zinc-blende GaAs (F-43m), Zn on Ga's site next to a vacancy of As, net spin 0 μB at charge 0 and 1 μB at charge -1, in a metastable form at charge 0 / r²SCAN (remark: one charge is never the lowest (negative U); such values missed their lab check) / Franck–Condon energy EFC in final charge state 0, from the ground-state geometry of initial charge state -1 0.35 eV / Huang–Rhys factor S for relaxation in charge state 0 from the geometry of charge state -1 30 / effective phonon energy at charge 0, 0/-1 configuration coordinate 11 meV / Franck–Condon energy EFC in final charge state -1, from the ground-state geometry of initial charge state 0 0.47 eV / Huang–Rhys factor S for relaxation in charge state -1 from the geometry of charge state 0 39 / effective phonon energy at charge -1, 0/-1 configuration coordinate 12 meV
bare tetragonal SrTiO3(001), TiO2-ended, ordered monolayer of the amine C12H27N (R-NH2 → RNH2*, R = dodecyl), 3.3 molecules per nm², 1 per cell / rev-vdW-DF2 (remark: this kind of calculation missed its lab check; such tilts were far too large) / angle between the chain axis and the surface normal 55 deg
single tantalum adatom at an A-type step, with its square microfacet, on Rh(111) / GGA-PBEsol (remark: the same calculation in r2SCAN+rVV10 missed its lab check on barriers; the adatom is metastable, as it's lower once it enters or rearranges the surface) / hop barrier on the terrace at the top of the step 0.414 eV / edge-diffusion activation barrier at the lower step edge (hop mechanism) 0.702 eV / energy barrier for an adatom at the upper step edge to hop down to the lower terrace 1.324 eV / EES (hopping), descent saddle relative to terrace saddle 1.125 eV / Eex for descent of the step (from the upper edge) 0.294 eV / ESB for descent by exchange (descent transition state relative to terrace transition state) 0.094 eV
the aqueous conversion of [Zr(C3H2O4)2(OH)(H2O)2]⁻ (pentagonal bipyramidal, singlet, ligand bound by 4 carboxyl O) to [Zr(C3H2O4)2(OH)(H2O)]⁻ (octahedral, singlet, ligand bound by 4 carboxyl O), balanced by liquid water; ligand, in any protonation state: malonate / ωB97M-V/SMD//B3LYP-D4 with no outer waters (remark: not checked against measurements) / standard free energy change ΔG° at 25 °C -1.3 kJ mol⁻¹
Si–C bond cleavage by aqueous HF2⁻ in the low-k organosilicate cluster model Si(OH)3-CH3, 4 further explicit waters, etchant at 1 mol/L, associative path / DLPNO-CCSD(T)/CBS//B3LYP-D4 plus ωB97M-V/SMD solvation (remark: this method missed its lab check) / Gibbs free energy of the reactant complex relative to the separated reactants at 25 °C 13.5 kJ mol⁻¹ / Gibbs free energy of the first transition state (Si-F bond formation) relative to the separated reactants at 25 °C 71.9 kJ mol⁻¹ / G_rel of the intermediate (adduct, 25 °C, separated reactants as reference) 48.1 kJ mol⁻¹ / relative free energy of TS2 at 25 °C (Si-C cleavage and H transfer, separated reactants taken as zero) 159.6 kJ mol⁻¹ / free energy of the product complex with respect to the isolated reactants at 25 °C -95.8 kJ mol⁻¹
fluorinated (-111) facet of m-HfO2 (θ_F = 18.3 nm⁻²), surface Hf atom (bonded to 4 F and 4 O; 2.2 Å below the adsorbate-free surface's top heavy atom) beside intact adsorbed H2S, coverage 0.76 per nm² / r²SCAN+rVV10 (remark: the surface is metastable, as it has a lower form; a bond of the surface opens) / smallest bond length d(Hf–F) 1.90 Å / length of the longest hafnium–fluorine bond 2.22 Å / smallest bond length d(Hf–O) 2.10 Å / length of the longest hafnium–oxygen bond 2.40 Å
beta-gallium sesquioxide, Ga monovacancy neighboring an In dopant on a Ga site, charge -1, spin 1, on the Ga site with 4 O at a mean 1.84 Å and the Ga site with 6 O at a mean 2.00 Å, about Cs symmetry, nucleus: O with 2 Ga at 1.98 Å, with the most spin / r²SCAN on HSE06 geometries (remark: in a test radical the isotropic part was over 25% off the all-electron value) / isotropic ¹⁷O hyperfine constant A_iso -51.3 MHz / anisotropic ¹⁷O hyperfine coupling constant b (A∥ = a + 2b) -65.1 MHz
reactant complex of the gas-phase oxidative addition Ir(EtCp)(CO) + SiH2Cl2 → Ir(SiH2Cl)(EtCp)Cl(CO), triplet / ωB97M-V//ωB97X-D3(BJ) (remark: not checked against measurements; strong spin-orbit coupling is left out) / enthalpy relative to the separated reactants at 298 K -20.1 kJ mol⁻¹
amorphous In-Ga-Zn oxide (In:Ga:Zn = 3:2:1), In atom (bonded to 5 O at 2.08 to 2.28 Å), defect-free, quenched sample 3 / LAK on r²SCAN geometries (remark: such values missed their lab check, which had only other elements; a learned potential made the glass; the sign means little, as η is near 1) / indium-115 quadrupolar coupling C_Q 98 MHz
molecular O2 at an interstitial site in a-Ga-Zn-O (Ga:Zn atomic ratio 5:1), at a site beside a void where it rests at charge 0 as a triplet O2 molecule, with O bonded to no metal, and O bonded to no metal / DD-PBE0 (remark: a learned potential made the glass; not checked against measurements, and a related check on crystals missed; one site in one model) / Ec − ε(0/-2) 1.50 eV / Ec − ε(0/-1) 1.42 eV / Ec − ε(-1/-2) 1.59 eV
F-terminated Si(100)-(2×1) (one F per dimer atom), surface Si atom (bonded to F and 2 Si, and to F of the adsorbate; 1.5 Å below the adsorbate-free surface's top heavy atom) beside reacted hexafluorobutadiene (split into C4F5 (on Si) and F (on Si)), coverage 0.85 per nm² / PBEsol ΔSCF on r²SCAN+rVV10 geometries (remark: its lab check passed, but had no case like this; other products may be lower) / Si 2p3/2 binding energy (referenced to the vacuum level of the adsorbate-free surface, calibrated to one measured line) 107.68 eV / Si 2p3/2 CLS relative to the substrate component 2.05 eV
near-interface N_O in an a-SiO2/a-InGaZnO4 stack, 0.8 Å into the amorphous InGaZnO4 from interface 1, at a site bonded to 1 Ga + 1 In + 1 Si / HSE (remark: one site in one model; one charge is only metastable; the glass itself may hold the carrier; includes a wider rearrangement of the stack; not converged with the cell's size; an unsure charge correction; this method missed its lab check; includes rebonding) / ε_vert(+4→+5) − E_VBM(a-InGaZnO4) 0.16 eV / energy gained by relaxing the defect in charge state +5 from the geometry of charge state +4 2.84 eV / mass-weighted atomic displacement on charge capture or emission, ΔQ (+5/+4) 13.4 amu^½ Å